Calculations on a freestanding [001]-oriented nanowire, 0.75 nm in diameter, of Al3Ti (titanium trialuminide) (space group I4/mmm, No. 139) (D022 structure, 24 atoms per repeat, as Al18Ti6, 300 K, current along the wire) with r²SCAN (remark: not checked against measurements; partly reconstructed from the ideal cut; magnetic here, unlike the bulk, perhaps spuriously) yield a conductance in the ballistic limit (Fermi energy shifted by -0.2 eV) of 0.928 G₀, a conductance in the ballistic limit (Fermi energy shifted by -0.1 eV) of 0.711 G₀, a conductance in the ballistic limit (Fermi energy shifted by +0.1 eV) of 0.730 G₀ and a conductance in the ballistic limit (Fermi energy shifted by +0.2 eV) of 1.08 G₀.
With r²SCAN, we obtain for a freestanding [10-10]-oriented nanowire, 0.77 nm in diameter, of Re (rhenium) (space group P63/mmc, No. 194) (15 atoms per repeat, 300 K, current along the wire) (remark: not checked against measurements) a conductance in the ballistic limit of 3.36 G₀, an area-specific ballistic conductance G_bal/A of 0.565 ×10¹⁵ S/m², a ballistic conductance per unit area relative to bulk of 0.507 and a σ/σ_bulk (same constant τ) of 0.242.
Calculations on a freestanding [001]-oriented nanowire, 0.74 nm in diameter, of Cu3Al (space group Pmmn, No. 59) (with the a axis shorter than b, 16 atoms per repeat, as Al4Cu12, 300 K, current along the wire) with RPBE on rescaled r2SCAN geometries (remark: not checked against measurements) yield a conductance in the ballistic limit (Fermi energy shifted by -0.2 eV) of 4.39 G₀, a conductance in the ballistic limit (Fermi energy shifted by -0.1 eV) of 5.20 G₀, a conductance in the ballistic limit (Fermi energy shifted by +0.1 eV) of 6.56 G₀ and a conductance in the ballistic limit (Fermi energy shifted by +0.2 eV) of 6.24 G₀.
Calculations on a freestanding [0001]-oriented nanowire, 0.46 nm in diameter, of Ta2N (tantalum heminitride) (space group P-3m1, No. 164) (6 atoms per repeat, as Ta4N2, 300 K, current along the wire) with PBEsol on rescaled r2SCAN geometries (remark: not checked against measurements) yield a conductance in the ballistic limit (Fermi energy shifted by -0.2 eV) of 1.03 G₀, a conductance in the ballistic limit (Fermi energy shifted by -0.1 eV) of 1.59 G₀, a conductance in the ballistic limit (Fermi energy shifted by +0.1 eV) of 1.61 G₀ and a conductance in the ballistic limit (Fermi energy shifted by +0.2 eV) of 1.97 G₀.
With r²SCAN, we obtain for a freestanding [110]-oriented nanowire, 0.44 nm in diameter, of Ru2Al3 (space group I4/mmm, No. 139) (5 atoms per repeat, as Al3Ru2, 300 K, current along the wire) (remark: not checked against measurements; magnetic here, unlike the bulk, perhaps spuriously; functionals differ widely on its moments; its moments gain little, and may vanish with more k-points) a conductance in the ballistic limit (Fermi energy shifted by -0.2 eV) of 0.993 G₀, a conductance in the ballistic limit (Fermi energy shifted by -0.1 eV) of 0.549 G₀, a conductance in the ballistic limit (Fermi energy shifted by +0.1 eV) of 1.49 G₀ and a conductance in the ballistic limit (Fermi energy shifted by +0.2 eV) of 1.71 G₀.